Computed values

- MoO$_{2}$Cl$_{2}$ adsorbed on Mo(110) with a precoverage of 7.1 CO nm⁻², lateral cell area: 1.12 nm²: rev-vdW-DF2 (remark: this method missed its lab check on clean surfaces; it may split as it lands) chemisorption or physisorption energy (negative if bound) -3.79 eV, change in adsorption energy relative to the clean surface (positive = weaker binding) 1.20 eV
- (CH$_{3}$)$_{3}$CNH$_{2}$ on the DMBD-covered Ru(0001) surface (1.3 DMBD nm⁻²), 1.59 nm² cell, dmbd: 2,3-dimethylbutadiene: RPBE//rev-vdW-DF2 (remark: the same calculation in rev-vdW-DF2 missed its lab check on clean surfaces) chemisorption or physisorption energy (negative if bound) -0.12 eV
- Rh(acac)(CO)$_{2}$* on Rh(211) with 5.6 Al per nm² preadsorbed, 1.78 nm² cell, acac: acetylacetonate: rev-vdW-DF2 (remark: this method missed its lab check on clean surfaces; it may split as it lands) chemisorption or physisorption energy (negative if bound) -5.52 eV